DFT results

A surface N atom (bonded to Si, and to W of the adsorbate; accepting an H bond from N; level with the adsorbate-free surface's top heavy atom) beside the adsorbed product of the step N-WF5* + NH3 → N-WF4(NH2)* + HF (earlier: WF6 binds at N-H and loses F as HF) on β-Si$_{3}$N$_{4}$(0001) (6.0 NH$_{2}$/nm², 6.0 NH/nm²) (coverage 0.67 per nm²) was studied in r2SCAN+rVV10 (remark: the product may have lower forms), where its length of the N–Si bond equals 1.72 Å, its length of the N-W bond to the adsorbed species equals 1.79 Å and its H···A distance as acceptor A in N–H···A equals 1.85 Å.

Within HSE06 at r2SCAN's lattice, oxygen-site nitrogen (N$_{O}$) in hafnon (HfSiO$_{4}$) (charge 0, Cs symmetry) is found to have a bond length r(N–Si) in the defect centre of 1.710 Å.

The nitrogen-gallium pair (N$_{O}$–Ga$_{Si}$) in alpha-quartz SiO$_{2}$ (charge 0, C1 symmetry) was studied in RPBE at r2SCAN's lattice, where its bond length r(N–Si) in the defect centre equals 1.769 Å.

The nitrogen-chlorine pair (N$_{i}$–Cl$_{C}$) in 4H-SiC (4H polytype, charge -1, Cs symmetry) was studied in RPBE at r2SCAN's lattice (remark: further local modes may be missing), where its d$_{min}$(N–Si) at the defect equals 1.773 Å.

An N atom (bonded to 2 Si and In) of gaseous (bis(trimethylsilyl)amido)diethylindium (InEt2(hmds)) (isolated molecule) was studied in r2SCAN+rVV10, where its length of the N–Si bond equals 1.71 Å and its length of the N–In bond equals 2.12 Å.